r²SCAN+U predicts that Cr(SO4)F (C2/c) has a formation energy per atom of -2.04 eV/atom.
r²SCAN gives ThRu2B2 (Fddd) a formation energy per atom of -0.64 eV/atom.
PBE predicts that MnGaSi (P4/nmm) has a formation energy per atom of -0.19 eV/atom.
r²SCAN predicts that BaPb(CN2)2 (R-3m) has a G-modulus of 12 GPa and an E-modulus of 35 GPa.
r²SCAN predicts that KAu3Sn2 (C2/c) has an atomic volume of 28.4 Å³/atom.
r²SCAN+rVV10 predicts that Cs2BaBr4 (I-42d) has a mass density of 4.47 g/cm³, a signed distance to the hull of all other phases (positive above) of 29 meV/atom and an E_coh per atom of 3.63 eV/atom. Experiment gives Cs2BaBr4 (phase not stated) a density of 4.4 g/cm³ (Eu-doped).
r²SCAN gives K3NaMo2O8 (P-3m1) a magnetization M of 0.00 μB per atom.
r²SCAN+U gives Lu2NiIrO6 (P21/c) a calculated band-gap energy of 0.06 eV.
r²SCAN+U predicts that Mn2V3O5 (Immm) has a mass density of 5.45 g/cm³.
QSGW gives scheelite-type rubidium pertechnetate (I41/a) a calculated band-gap energy of 7.77 eV.
r²SCAN predicts that CoBeSi (Fdd2) has a mass density of 5.50 g/cm³, an E_coh per atom of 4.68 eV/atom and a Fermi-level density of states of 0.48 per eV per atom.
r²SCAN+rVV10 gives ordered Sr0.5Ca0.5SiP2 (I-4) a formation energy per atom of -0.81 eV/atom.
DD-RSH-CAM gives disodium cyanamide (C2/m) a calculated difference between the lowest direct and fundamental band gaps (E_dir − Eg) in DD-RSH-CAM of 0.22 eV.
r²SCAN gives K2SiTe3 (Cmc21) a formation energy per atom of -0.73 eV/atom.
HSE06 gives Rh2HfS6 (P-31m) a calculated band-gap energy of 0.00 eV.
r²SCAN+U predicts that MnWF5 (I-4) has an atomic volume of 15.2 Å³/atom.
PBE gives CoHf2O5 (Cmcm) a magnetization M of 0.00 μB per atom.
r²SCAN gives GdCrRu4Si3 (P4/nmm) a G-modulus of 100 GPa and an E-modulus of 254 GPa.
r²SCAN+U+rVV10 gives Cs2MnPdCl6 (P4/mmm) a highest magnetic moment on any atom of 4.38 μ_B, a volume magnetization μ0M of 0.00 T and an energy by which FM order is favored over the best competing order of -63 meV per magnetic atom.
r²SCAN+rVV10 predicts that NaTlCl2 (Cmcm) has a formation energy per atom of -1.63 eV/atom.
r²SCAN gives Sr3Tm4O9 (R3) (remark: 4f moments left out) a magnetization M of 0.00 μB per atom.
r²SCAN gives Hf5Sn2Te3Se9 (Pm) a magnetization M of 0.00 μB per atom.
r²SCAN+D3 gives BaCe3O4Cl4 (P4mm) a highest magnetic moment on any atom of 0.70 μ_B, a volume magnetization μ0M of 0.10 T, a magnitude of the spin polarization at the Fermi level of 100 % and an energy by which FM order is favored over the best competing order of 1 meV per magnetic atom.
the RPA on formation and cohesion (on PBEsol's orbitals) gives Ti2NbBi (P4/mmm) (remark: from hcp Ti) a formation energy in the random phase approximation of -0.21 eV/atom.